CsTlClI in P4mm, neutral vacancy on the I sublattice (VI), 32-atom simulation cell | PBEsol | mean outward relaxation of the nearest neighbours around the defect -0.105 angstrom | largest displacement magnitude among host-lattice atoms 0.137 angstrom
CaZn$_3$O$_4$ in Amm2 | rigid-ion Morse (force field) | mean atomic volume 14 A^3/atom
Ge5SiN8 in I-4, Ga substituting for Ge (site 2 of 2), 1 in 10 | LDA | net spin magnetisation per cell 1 μ_B | largest local magnetic moment (spin contribution) 0.085 μ_B
TiTaAlC in P$\bar{3}$m1, Mo-on-Ti substitution (MoTi), on 1 of 8 sublattice sites | r²SCAN | DOS within ~0.4 eV of E$_F$ 0.339 states/eV per atom
ordered Hg$_{0.4}$Zn$_{0.6}$S in R3m | r²SCAN | CBM effective mass 0.13 m_e
(11$\bar{2}$0)-oriented wurtzite CdTe surface, 4.6 Å thick film | HSE06 | E$_{vac}$ − E$_{CBM}$ 3.0 eV; vs measured: CdTe (zinc blende, F-43m): electron affinity = 4.3 eV
AuGa$_2$, (111) slab, ca. 14 Å thick, outermost gallium exchanged for indium | PBEsol | work function Φ 3.9 eV
CuPt-ordered Ga$_{0.5}$Al$_{0.5}$As | PBEsol | E$_{form}$ -0.4 eV per atom
Mn$_6$MgInC$_2$ in Fm$\bar{3}$m | LDA (remark: doubtful: it includes the strain energy of another functional's geometry) | E$_{form}$ 0.0 eV per atom
ordered GaTe$_{0.5}$Se$_{0.5}$ in Cm | PBE+D3(BJ) | harmonic mean of the directional hole effective masses 0.324 m_e
(11$\bar{2}$0)-oriented CoPd surface in P$\bar{6}$m2, 8.0 Å thick film | PBEsol | net spin moment 1.1 Bohr magnetons per atom
InGa$_3$Te$_2$Se$_2$ in P3m1, As-on-Se substitution (AsSe) (site 1 of 2), x_As = 25% | PBE+D3(BJ) | cell parameter a 3.986 angstrom | lattice constant c 16.06 angstrom | doped-site bond distance d$_{avg}$, averaged over the 3 nearest neighbours 2.462 angstrom | relative change in volume per atom -1.911 %